Simulation summary

P4mm BaTiO3(110) on Cc Cu2SiSe3(010) by r2SCAN+rVV10 => work of separation (WoS) 1.41 J m-2, shortest interatomic distance across the interface 1.65 Å, interface dipole potential -1.21 eV